Simulation summary

We ran PET-OMat-S (machine-learned potential) on AlGa$_{3}$In$_{4}$Sb$_{8}$ in No. 115 and found that its shear modulus (Hill average) is 21.38 GPa, its Young's modulus (Hill average) is 54.42 GPa, its elastic constant C11 is 72.72 GPa, its elastic constant C12 is 17.12 GPa, its elastic constant C13 is 30.52 GPa and its elastic constant C33 is 57.43 GPa. When BaGa$_{2}$O$_{6}$Sn in No. 123 is calculated with DFT-LDA (remark: doubtful: it includes the strain energy of another functional's geometry), the formation energy is -1.89 eV per atom. We ran r2SCAN+rVV10 on Fe$_{2}$O$_{5}$Sr$_{2}$ in No. 57 (under uniaxial strain of +1.6% in the [010] direction, other dimensions fixed) and found that its magnetic moment is 1.06 μB per atom. When PbHg3TeSe3 in Cm is calculated with M08-SO, the calculated smallest direct gap is 2.759 eV. When Ge$_{2}$SeSnTe$_{2}$ in No. 164 is calculated with OFR2 (remark: doubtful: it includes the strain energy of another functional's geometry), the formation energy is -0.14 eV per atom. When NiV$_{3}$ in No. 223 (+1.2% equibiaxial strain in (001)) is calculated with r2SCAN meta-GGA, the volume is 12.7 Å³ per atom. When GeSi$_{6}$SnSr$_{4}$Zn$_{8}$ in No. 121 (under an applied pressure of 2.5 GPa) is calculated with MS-B86bl, the density of states within about 0.4 eV of the Fermi level is 0.172 states/eV per atom. We ran r2SCAN meta-GGA on CSi$_{9}$Sn$_{4}$ in No. 8 ([001] axis strained uniaxially by -0.8%) and found that its longest distance from C to its first shell of neighbours is 2.176 Å and its mean transverse strain is 0.161 %.